Calculations on GeNi₄Si₃ (space group Pm) (keeping the Pt₄GeSi₃ lattice) with GGA-PBE yield a near-Fermi-level density of states (DOS, window half-width ≈ 0.2 eV) of 0.406 states/eV per atom. With r²SCAN, we obtain for B31 NiSi a near-Fermi-level density of states (DOS, window half-width ≈ 0.2 eV) of 0.231 states/eV per atom. Calculations on Au₄InSn (space group C2) (+0.8% (001) biaxial strain) with GGA-PBE yield a near-Fermi-level density of states (DOS, window half-width ≈ 0.2 eV) of 0.318 states/eV per atom. Calculations on Al₂Cu (space group I4/mmm) ((001) biaxial strain, ε∥ = +2.4%, ε⊥ = 0) with AM05 yield a near-Fermi-level density of states (DOS, window half-width ≈ 0.2 eV) of 0.368 states/eV per atom and an average vF of 11.20 10⁵ m/s. With GGA-PBE, we obtain for AgAu₂ (space group Cmcm) a near-Fermi-level density of states (DOS, window half-width ≈ 0.2 eV) of 0.292 states/eV per atom. With AM05, we obtain for CoHfW (space group Fmmm) (+1.5% (100) biaxial strain) a near-Fermi-level density of states (DOS, window half-width ≈ 0.2 eV) of 0.800 states/eV per atom. With SCAN, we obtain for HfN₃Ta₂ (space group P3̄m1) a near-Fermi-level density of states (DOS, window half-width ≈ 0.2 eV) of 0.358 states/eV per atom. Calculations on an isolated sheet of GaNaSSe with GGA-PBE yield a near-Fermi-level density of states (DOS, window half-width ≈ 0.2 eV) of 1.387 states/eV per atom. Calculations on VOSe (space group Cmmm) with GGA-PBEsol yield a near-Fermi-level density of states (DOS, window half-width ≈ 0.2 eV) of 0.470 states/eV per atom, a spin polarization near the Fermi level of 68.08 % and a maximum local spin moment of 1.093 μ_B. With GGA-PBE, we obtain for an isolated sheet of HfSe₂TaTe₂ a near-Fermi-level density of states (DOS, window half-width ≈ 0.2 eV) of 0.454 states/eV per atom. Calculations on an isolated sheet of HfPbSe₂Te₂ with GGA-PBEsol yield a near-Fermi-level density of states (DOS, window half-width ≈ 0.2 eV) of 0.400 states/eV per atom. With TPSS, we obtain for MoN₂W (space group P3m1) a near-Fermi-level density of states (DOS, window half-width ≈ 0.2 eV) of 0.675 states/eV per atom. With LAK, we obtain for Hg₃P₂ (space group Pn3̄m) a near-Fermi-level density of states (DOS, window half-width ≈ 0.2 eV) of 0.328 states/eV per atom. With LDA, we obtain for AlCu₃ (space group P3̄m1) (pressurized to 2 GPa) a near-Fermi-level density of states (DOS, window half-width ≈ 0.2 eV) of 0.265 states/eV per atom and an average vF of 8.193 10⁵ m/s. With AM05, we obtain for AlAuCu (space group P3m1) (pressurized to 9 GPa) a near-Fermi-level density of states (DOS, window half-width ≈ 0.2 eV) of 0.287 states/eV per atom and an average vF of 9.006 10⁵ m/s. Calculations on Sn3SiC2 (space group P3m1) (+2.4% biaxial strain in the (0001) plane) with rVV10 yield a near-Fermi-level density of states (DOS, window half-width ≈ 0.2 eV) of 0.316 states/eV per atom, a strain energy of 13.36 meV atom⁻¹ and a mean in-plane stress (negative in compression) of 4.219 GPa.